According to transition-state theory on r²SCAN+rVV10 (no better than guessing on published processes), the initial uptake of tricarbonyl(trimethylenemethane)ruthenium after the inhibitor aniline (100 Pa; a full layer wherever it stays) on bare Ru(0001) versus dried amorphous SiO2, with strained, exposed Si and 1.4 free OH per nm² (10 Pa precursor partial pressure) (remark: this method missed its lab check on sticking probabilities; first steps on ideal surfaces, not a film's selectivity; one patch of a glass that a learned potential made; the limits are for a further step that takes 1 s or no time; the slab has a lower form; this approach missed its lab check on selectivity; uptake on Ru(0001) may be too high; uptake on dried SiO2 may be too high) has a lower limit of log10 of the uptake rate on Ru(0001) over that on dried SiO2 (250 °C) of 10.5, a lower limit of log10 of the uptake rate on Ru(0001) over that on dried SiO2 (350 °C) of 7.2, a upper limit of log10 of the uptake rate on Ru(0001) over that on dried SiO2 (250 °C) of 12.9 and a upper limit of log10 of the uptake rate on Ru(0001) over that on dried SiO2 (350 °C) of 11.8.